{"compound": "MnFe2Al3", "space_group": "P4/mmm", "method": "r2SCAN", "net magnetization [Bohr magnetons per atom]": 0.60}
{"compound": "tetragonal Ta₂CuAl₅", "space_group": "P4/mmm", "method": "LDA", "enthalpy of formation [eV per atom]": -0.21}
{"compound": "monoclinic La₄S₂TeSeH₄", "space_group": "C2/m", "system": "+2.4% biaxial strain in the (001) plane", "method": "r2SCAN", "energy relative to the unstrained structure [meV atom⁻¹]": 10.89, "avg. in-plane stress (+ = tension) [GPa]": 3.510}
{"compound": "tetragonal LuTi₂Ga₄", "space_group": "I4/mmm", "system": "+3.6% uniaxial strain along [001]", "method": "PBEsol", "lowest optical-branch frequency at the BZ center (negative for an imaginary mode) [cm⁻¹]": 65.35}